Simulation summary

An Au atom occupying a Si lattice site in β-carborundum was studied in DD-RSH-CAM, where its spectral width of the emission at T = 300 K (e⁻ capture, initial q = +1) equals 0.34 eV.

An In atom (neighbours O at 2.13, 2.15, 2.16 and 2.17 Å; H at 1.89 Å; nearest metal In at 3.25 Å; 1.89 Å from the defect) at an O vacancy holding two H (charge 0; as two H on metals; the missing O was bonded to 4 In; nearest metals In at 2.1 Å, In at 2.4 Å, In at 2.7 Å, In at 2.8 Å and In at 3.5 Å) in amorphous In2O3 was studied in LAK ΔSCF on r2SCAN geometries (remark: not checked against measurements; a learned potential made the glass; includes a lasting rearrangement of the glass), where its XPS chemical shift ΔEb of the In 3d level relative to its mean in the defect-free film equals 0.57 eV.

O at a vacancy trap on the Ni sublattice of Al3Ni2 [P-3m1] (O next to 4 Al) was studied in r2SCAN+rVV10 on rescaled r2SCAN geometries (remark: not checked against measurements), where its binding energy Eb between the vacancy and the O interstitial (zero-point vibrations omitted, positive if binding is favourable) equals 1.09 eV and its Eb(O–vacancy) for interstitial O (positive = bound, incl. r²SCAN ZPE) equals 1.09 eV.

Within HISS, regular O site near the interface between amorphous InGa3Zn2O8 and amorphous HfO2 on top of it (3.4 Å into the amorphous HfO2 from interface 1, total charge +1, reaction: O-H → H on another O, sought towards the channel's middle) (remark: one path at one site in one model; an end point may not be fully relaxed; may include a change elsewhere in the stack; not checked against measurements) is found to have an Ea (forward) of 0.62 eV.

gaseous OF2 (name: oxygen difluoride) was studied in r2SCAN-D4//ωB97X-D3(BJ), where its IP_ad equals 12.64 eV.

Within r2SCAN, V_O near the a-HfO2/a-In2O3 interface (1.3 Å into the amorphous In2O3 from interface 1, total charge 0, reaction: the O vacancy + H2 → 2 H on its cations) (remark: one path at one site in one model; only H's modes are counted; not checked against measurements) is found to have a forward-barrier shift from zero-point motion with hydrogen of -0.178 eV, a forward-barrier shift from zero-point motion with deuterium of -0.126 eV, a change in reverse barrier height due to zero-point energy, H case of -0.127 eV, a zero-point energy correction to the reverse barrier for deuterium of -0.090 eV, a ΔE_ZPE (reaction, H) of -0.051 eV and a difference in zero-point energy between products and reactants, with deuterium of -0.036 eV.

the gas-phase ion-pair formation e⁻ + mmp → CH3OCH2C(O)CH3⁺ + CH3⁻ + e⁻ (parent molecule: 1-methoxy-2-methyl-2-propoxyl radical) was studied in ωB97M-V//ωB97X-D3(BJ) (remark: not checked against measurements), where its reaction threshold energy from thermochemistry at 0 K equals 9.13 eV.

the antipolar Pbca phase of HfO2 with Ba substituted on 3.12% of the cation sites and 1.56% of the O sites vacant for charge compensation (clamped to the polar phase's (111) plane at -1% biaxial strain, in its own lowest orientation, one quasi-random Hf31BaO63 cell) was studied in HSE06 on r2SCAN+rVV10 geometries (remark: not checked against measurements), where its calculated band gap Eg (counting any defect levels) equals 5.82 eV.

Within ωB97X-D3(BJ), a ligand-transfer intermediate in the gas-phase reaction InF3 + AlCl3 → InClF2 + AlCl2F (singlet, with both the old and the new bonds) is found to have an Al–F separation for the bond created by the reaction of 1.76 Å and a Mayer bond index of the Al-F bond that the reaction creates of 0.75.

Within DD-PBE0, an O vacancy occupied by a single H atom in amorphous In-Ga-Zn-O (In:Ga:Zn = 2:1:1) (remark: a learned potential made the glass; not checked against measurements; leaves out levels buried in the valence band; some of its traps are shallow in r2SCAN, and may ionise in a larger cell) is found to have a site-to-site standard deviation of the filled Kohn-Sham defect level, q = -1 of 0.40 eV.

Within HSE06-D3(BJ)//r2SCAN+rVV10, tetrakis(dimethylamido)zirconium adsorbed on a full inhibitor layer of acetic acid (bound by AcOH + OH* → C2H3O2* + H2O; 3.4 per nm²), less one molecule per cell, on amorphous SiO2 with 4.1 OH per nm² (1.45 nm² cell) (remark: not checked against measurements; one patch of a glass that a learned potential made; the slab has a lower form) is found to have an energy of molecular adsorption, with negative values meaning bound of -0.91 eV.

A W atom occupying a Hf lattice site in monoclinic hafnium dioxide (charge 0, spin 1, about C1 symmetry, nucleus: O with 1 W at 2.13 Å and 3 Hf at 2.14 to 2.25 Å, 2.13 Å from the atom with the most spin) was studied in PBEsol on HSE06 geometries, where its ¹⁷O A_iso equals 0.03 MHz, its ¹⁷O anisotropic HFCC A_aniso (A∥ = A_iso + 2A_aniso) equals -2.72 MHz, its CQ(¹⁷O) equals -2.00 MHz and its site spin magnetisation (Voronoi-cell integration) equals 0.064 electrons.

Ag_1 on Ru(0001) was studied in transition-state theory on RPBE with r2SCAN+rVV10's prefactor (remark: the same calculation in r2SCAN+rVV10 missed its lab check on barriers; only a scale, as the barrier is under 3 kT), where its single-path hopping rate in the most favourable direction at 25 °C equals 1.3e+11 s⁻¹, its single-path hopping rate in the most favourable direction at 100 °C equals 2.1e+11 s⁻¹, its single-path hopping rate in the most favourable direction at 250 °C equals 3.4e+11 s⁻¹ and its single-path hopping rate in the most favourable direction at 400 °C equals 4.4e+11 s⁻¹.

Within r2SCAN + a Boltzmann size-effect model, rock-salt SnAs [Fm-3m] ((001) top surface, current along [110], single crystal with fully diffuse surfaces) (remark: not checked against measurements; its bulk resistivity comes from a calculation that missed its lab check; the phonons aren't converged) is found to have a 295 K resistivity of a 5 nm-thick film of 14.1 uOhm cm, a 295 K resistivity of a 10 nm-thick film of 11.8 uOhm cm and a 295 K resistivity of a 20 nm-thick film of 10.6 uOhm cm.

Within r2SCAN+rVV10, a surface Si atom (bonded to H and 2 Si, and to Cl of the adsorbate; 0.1 Å above the adsorbate-free surface's top heavy atom) beside reacted ClF3 (split into Cl (on Si) and 3 × F (on Si)) on (2×1)-reconstructed Si(100) surface with each dimer atom capped by one H (coverage 0.85 per nm²) (remark: other products may be lower) is found to have a d(Si–H) of 1.49 Å, a bond distance R(Si–Si) of 2.35 Å and a surface–adsorbate Si–Cl bond length of 2.06 Å.

gaseous RuO2H2 (name: dihydridodioxoruthenium) was studied in ωB97X-D3(BJ), where its distance between the central Ru atom and a coordinating O atom equals 1.645 Å, its distance between the central Ru atom and a coordinating H atom equals 1.570 Å, its θ(H–Ru–H) equals 81 deg, its H–Ru–O interatomic angle equals 106 deg and its θ(O–Ru–O) equals 138 deg.

Within r2SCAN, Zr3In [Pm-3m] (r2SCAN structure) is found to have a ballistic conductance per unit area across the (001) plane of 0.502 ×10¹⁵ S/m², a ballistic conductance per unit area across the (110) plane of 0.508 ×10¹⁵ S/m² and a ballistic conductance per unit area across the (111) plane of 0.489 ×10¹⁵ S/m².

Within HSE06, O on N's site next to P on Si's site in β-Si3N4 [P63/m] (charge -1, spin 1/2, on the N site with 3 Si at a mean 1.73 Å, about C1 symmetry, nucleus: N with 2 Si at 1.73 to 1.74 Å and 1 P at 1.76 Å, 1.76 Å from the atom with the most spin) (remark: this charge is never the stable one) is found to have an isotropic part of the nitrogen-14 hyperfine tensor of 0.82 MHz, a nitrogen-14 anisotropic hyperfine parameter (A∥ − a)/2 of 2.48 MHz, a CQ(¹⁴N) of -2.87 MHz, a quadrupole asymmetry parameter of 0.52, a site spin magnetisation (Voronoi-cell integration) of 0.054 electrons and an atomic s spin population ρs (PAW sphere) of 0.001 electrons.

Within ωB97M-V//ωB97X-D3(BJ), the reaction SiH3O⁺(g, rearranged) → SiH3(g) + O⁺(g) (parent molecule: siloxy radical) (remark: not checked against measurements; unsure, as CCSD(T) disagrees) is found to have a 0 K dissociation energy of 12.31 eV.

Within binary-encounter-Bethe (BEB) theory on Hartree-Fock orbitals with an ωB97M-V threshold, gaseous SeMe (name: methylselenium) (remark: not checked against measurements) is found to have a maximum total electron ionization cross section σ_max of 7.28 Å² and an electron energy at the peak of the ionisation cross section of 62 eV.

the Li–K pair (neutral atoms, isolated) (lowest electronic state found, head-on collision, by centre-of-mass energy) was studied in scalar-relativistic r2SCAN (remark: not checked against measurements), where its distance of closest approach at 1000 eV equals 0.2437 Å and its distance of closest approach at 3000 eV equals 0.1282 Å.

Within optB88-vdW//rev-vdW-DF2, the reaction CH3CH(CH3)NC(CH3)NC(CH2)CH2* + O* → CH3C(CH3)NC(CH3)NC(CH2)CH2* + OH* on Cu(111) (remark: not checked against measurements) is found to have an energy change of the surface reaction, each species adsorbed on its own of 0.12 eV.

HCO(a) → CO(a) + H(a) on the Si-terminated (111) face of NiSi2 was studied in harmonic transition-state theory on RPBE//rev-vdW-DF2, where its log10 kf(200 °C) in s⁻¹ equals 8.8, its log10 kf(300 °C) in s⁻¹ equals 9.8, its log10 kf(400 °C) in s⁻¹ equals 10.6 and its log10 of the site-normalized backward rate constant in s⁻¹ at unit coverages, 300 °C equals 9.3.

Within LAK + Boltzmann transport with a constant mean free path, Al4Zr2C5 [R-3m] (r2SCAN structure) (remark: not checked against measurements) is found to have a three-axis-averaged transverse orbital Δρ/ρ(0) at Bℓ = 100 T nm (ℓ the mean free path) of 1.6 %, a three-axis-averaged transverse orbital Δρ/ρ(0) at Bℓ = 1000 T nm (ℓ the mean free path) of 55 %, an orbital Δρ∥/ρ0 averaged over three axes at Bℓ = 100 T·nm of 0.63 % and an orbital Δρ∥/ρ0 averaged over three axes at Bℓ = 1000 T·nm of 11 %.

Within LAK on r2SCAN geometries, an O atom (bonded to 1 In and 3 Zn at 1.93 to 2.22 Å) in amorphous In-Zn-O with In:Zn = 1:1 (defect-free, quenched sample 3) (remark: such values missed their lab check; a learned potential made the glass) is found to have a ¹⁷O C_Q of -1.41 MHz.

Within harmonic transition-state theory on rev-vdW-DF2, Si2Cl6* → SiCl2SiCl3* + Cl* on O-precovered, Si-terminated tetragonal MoSi2(112) (9.7 O/nm²) (1.24 nm² cell) (remark: this method missed its lab check on clean surfaces' barriers; the surface itself rearranges; the layer rearranges into a lower form than its reference; the layer has a lower arrangement that the search missed; counts from the reactant's rearranged layer; the search may have missed a lower arrangement of the layer; may include a further rebuilding of the surface; the barrier may be too low, as DFT didn't follow the whole path) is found to have a log10 kf(200 °C) in s⁻¹ of 1.7, a log10 kf(300 °C) in s⁻¹ of 3.7, a log10 kf(400 °C) in s⁻¹ of 5.1 and a log10 of the site-normalized backward rate constant in s⁻¹ at unit coverages, 300 °C of -6.5.

Within B2GP-PLYP-D3(BJ)//ωB97X-D3(BJ), the gas-phase electron-impact dissociative ionization RhBr2 + e⁻ → Br⁺ + RhBr + 2e⁻ (remark: not checked against measurements) is found to have a reaction threshold energy from thermochemistry at 0 K of 14.09 eV.

A free-standing (110) slab, 0.63 nm thick, of ruthenium monoaluminide [Pm-3m] (3 atomic layers, with 7.9 F atoms/nm² adsorbed in an ordered layer on the top face, 300 K, current along [001]) was studied in r2SCAN (remark: not checked against measurements), where its ballistic conductance per unit width at E − EF = -0.2 eV equals 10.5 G₀/nm, its ballistic conductance per unit width at E − EF = -0.1 eV equals 8.69 G₀/nm, its ballistic conductance per unit width at E − EF = +0.1 eV equals 6.66 G₀/nm and its ballistic conductance per unit width at E − EF = +0.2 eV equals 6.67 G₀/nm.

Within rev-vdW-DF2, Ir(CH3C(O)CC(CH3)O)(acac)2 adsorbed on Ir(111) precovered with 23.6 B per nm² (1.61 nm² cell, acac: acetylacetonate) (remark: the surface itself rearranges; the layer rearranges into a higher form than its reference, and a lower one may exist; the search may have missed a lower arrangement of the layer) is found to have a net QTAIM charge on the adsorbate of -3.11 e, a work function change upon adsorption, ΔΦ of -1.33 eV and a harmonic ν_max of the adsorbate of 3090 cm^-1.

Within r2SCAN, interstitial H in amorphous In-Ga oxide (In:Ga = 2:1) (180-atom sample no. 3) (remark: a learned potential made the glass; the activation energy is too high, to judge by measurements) is found to have a long-range migration barrier from the lowest-energy site, charge state +1 of 1.48 eV.

PbY3C [Pm-3m] (r2SCAN structure) was studied in LAK + Boltzmann transport with a constant mean free path (remark: the same calculation in r2SCAN missed its lab check), where its ordinary low-field Hall coefficient RH at 295 K (negative for electrons) equals -7.73 ×10⁻¹⁰ m³/C.

Within RPBE on r2SCAN geometries, Na on Cu's site in CuAl2 [I4/mcm] (remark: not checked against measurements) is found to have a solution energy of Na relative to bulk Na and bulk Cu of 2.87 eV.